According to transition-state theory on PBEsol, an isolated Nb adatom at the B-type step (triangular microfacet) on Pt(111) (remark: the same calculation in r2SCAN+rVV10 missed its lab check on barriers; the adatom is metastable, as it's lower once it enters or rearranges the surface) has a per-path rate constant for hopping along the foot of the step at 25 °C of 13 s⁻¹, a per-path rate constant for hopping along the foot of the step at 100 °C of 2400 s⁻¹, a per-path rate constant for hopping along the foot of the step at 250 °C of 900000 s⁻¹ and a per-path rate constant for hopping along the foot of the step at 400 °C of 2.4e+07 s⁻¹.